The (110) surface of LiTlSe2 (space group I-42d) (8.4 Å film) was studied in hybrid DFT (HSE06), where its computed VBM–CBM gap equals 2.1 eV.

Hf<sub>4</sub>P<sub>3</sub>O (space group Cmmm) was studied in DFT-PBEsol, where its computed VBM–CBM gap equals 0.0 eV.

ScF<sub>3</sub> (space group Pm-3m) was studied in GLLB-SC, where its computed VBM–CBM gap equals 11.1 eV.

Within hybrid DFT (HSE06), Cs<sub>2</sub>CdAsH(010) surface (space group P2<sub>1</sub>/m) (d<sub>slab</sub> = 4.5 Å) is found to have a computed VBM–CBM gap of 1.8 eV.

Within HSEsol+SOC, ZrCo2P2 (space group P-3m1) is found to have a computed VBM–CBM gap of 0.0 eV.

Within hybrid DFT (HSE06), the (100) surface of AcZn2VN4 (space group I-42m) (5.3 Å film) is found to have a computed VBM–CBM gap of 1.3 eV.

ScAlCl<sub>6</sub> (space group R3) was studied in HSE03, where its computed VBM–CBM gap equals 5.0 eV.

SrCu<sub>2</sub>Se<sub>2</sub>(10-11) surface (space group P-3m1) (d<sub>slab</sub> = 9.5 Å) was studied in HISS+SOC, where its computed VBM–CBM gap equals 2.3 eV.

Within GAM, a two-dimensional structure of PtOF<sub>2</sub> (space group Pca2<sub>1</sub>) (N = 2 layers) is found to have a computed VBM–CBM gap of 0.7 eV.

The (110) surface of SrYO (space group C2/m) (7.8 Å film) was studied in HISS, where its computed VBM–CBM gap equals 0.0 eV.

Within DFT (LDA), AgCu<sub>9</sub>(101) surface (space group P4/mmm) (d<sub>slab</sub> = 10.2 Å) is found to have a computed VBM–CBM gap of 0.0 eV.

ZnCdGe2P2As2 (space group C2) was studied in AM05, where its computed VBM–CBM gap equals 0.5 eV.

Ag<sub>3</sub>TaSSe<sub>3</sub> (space group R3m) was studied in BEEF-vdW, where its computed VBM–CBM gap equals 1.5 eV.

Within HSE12s, a (001) thin film of Mo (thickness ~8 Å, Fe replacing the outermost Mo atoms) is found to have a computed VBM–CBM gap of 0.0 eV.

LiOsF<sub>6</sub> (space group R-3) was studied in DFT-PBEsol, where its computed VBM–CBM gap equals 1.1 eV.

Hf<sub>2</sub>ZrN(110) surface (space group Pnna) (d<sub>slab</sub> = 9.4 Å) was studied in hybrid DFT (HSE06), where its computed VBM–CBM gap equals 0.0 eV.